Simulation summary

Crystal, Method, Remark, Total dipole moment [D], Orbital energy of the HOMO [eV], Theoretical HOMO–LUMO gap [eV], Zero-point vibrational energy (ZPVE) [kJ/mol], Standard molar entropy at 298 K [J/(mol K)], Harmonic ν̃ of the most intense IR band [cm^-1]
gaseous As(NMe2), PBE0-D3(BJ), a ground state's spin is unsure, 2.24, -5.12, 2.90, 215.0, 312, 3005